Computed values

1. BiSb₂GaSe₆, neutral vacancy on the Sb sublattice (5-fold site) in a sheet, 20-atom cell, chemical potentials of the pure elements: DFT-LDA (remark: doubtful: it includes the strain energy of another functional's geometry) energy of formation 1.42 eV
2. Mn₂Ni₃Ge (R3̄m), neutral vacancy on the Ge sublattice, 24-atom cell, chemical potentials of the pure elements: DFT (PBEsol) energy of formation 2.71 eV
3. MgYAu₂ (P4/mmm), neutral vacancy on the Au sublattice, 32-atom cell, chemical potentials of the pure elements: PET-OMat-S (machine-learned potential) energy of formation 1.59 eV
4. D019 trinickel aluminide, neutral vacancy on the Al sublattice, Ni-rich environment, 24 atoms per supercell: HSE06 hybrid DFT (remark: doubtful: it includes the strain energy of another functional's geometry) energy of formation 1.61 eV
5. zirconium trialuminide (ZrAl₃) (C2/m), neutral H interstitial, Al-rich environment, 32 atoms per supercell: DFT-LDA (remark: doubtful: it includes the strain energy of another functional's geometry) energy of formation 0.02 eV
6. Ag₅Hg₄P₈Cl₅ (C2/m), neutral vacancy on the P sublattice (next to 1 Ag, 2 Hg and 1 P), 44-atom cell, chemical potentials of the pure elements: SevenNet-l3i5 (machine-learned potential) energy of formation 1.47 eV
7. TiNi₄Cu (F4̄3m), neutral Cu antisite on the Ni site, 24-atom cell, chemical potentials of the pure elements: WC (remark: doubtful: it includes the strain energy of another functional's geometry) energy of formation 0.36 eV
8. Ca₂ScPt₄Si₃ (C222), neutral vacancy on the Ca sublattice, 30-atom cell, chemical potentials of the pure elements: MS0 (remark: doubtful: it includes the strain energy of another functional's geometry) energy of formation 3.23 eV
9. LaAgOSe (P4/nmm), neutral H interstitial, 32-atom cell, chemical potentials of the pure elements: MS0 (remark: doubtful: it includes the strain energy of another functional's geometry) energy of formation 2.48 eV
10. Pd₂Ag₂Al (I4/mmm), neutral vacancy on the Pd sublattice, 25-atom cell, chemical potentials of the pure elements: PET-OMat-S (machine-learned potential) energy of formation 1.70 eV
11. Mg₃Ag₂Al₇ (R3̄m), neutral vacancy on the Mg sublattice (20-fold site), 48-atom cell, chemical potentials of the pure elements: TPSS (remark: doubtful: it includes the strain energy of another functional's geometry) energy of formation 1.28 eV
12. MoSTe (P3m1), neutral Mo antisite on the Te site (site 1 of 3), 36-atom cell, chemical potentials of the pure elements: BEEF-vdW (remark: doubtful: it includes the strain energy of another functional's geometry) energy of formation 3.44 eV